Calculated properties

N on Si's site near the interface of nitrided SiO2 on Si(001), distance from interface 1 into the Si: 4.2 Å / TASK (remark: one site in one model; the same calculation in HSE06 missed its lab check) / 0/-1 trap level above the silicon valence band edge: 0.80 eV
Si vacancy near the interface of a HfO<sub>2</sub>/SiO<sub>2</sub> stack on Si(001), in Si, 3.0 Å from interface 1 (upper Si(001) face in contact with SiO<sub>2</sub>), site coordinated by 4 Si / r2SCAN meta-GGA (remark: one site in one model; a nearby site is lower; a lower state of another sort isn't counted; not converged with the cell's size; the same calculation in HSE06 missed its lab check) / +1/0 trap level above the silicon valence band edge: 0.05 eV / -1/-2 trap level above the silicon valence band edge: 0.68 eV
interstitial O near the interface of HfO2 on Si(001), 0.6 Å into the Si from interface 2, the lower (001) face of Si against HfO2, bonded to 2 Si at charge +2, bonded to 2 Si at charge 0 / r2SCAN meta-GGA (remark: one site in one model; one charge is only metastable; the same calculation in HSE06 missed its lab check) / +1/0 trap level above the silicon valence band edge: -0.51 eV
near-interface Si vacancy bearing 2 H atoms in the Si<sub>3</sub>N<sub>4</sub>/Si(001) stack, distance from interface 1 into the Si: 1.2 Å / r2SCAN meta-GGA (remark: one site in one model; one charge is only metastable; the same calculation in HSE06 missed its lab check) / -1/-2 trap level above the silicon valence band edge: 1.23 eV
a Si vacancy with added H near the interface of Si4O5N2 on Si(001), 1.0 Å into the Si from interface 1 / HISS (remark: one site in one model; one charge is only metastable; the passivant doesn't stay bonded at the defect; the defect moves or rebonds away from this site; the same calculation in HSE06 missed its lab check) / +2/+1 trap level above the silicon valence band edge: -1.51 eV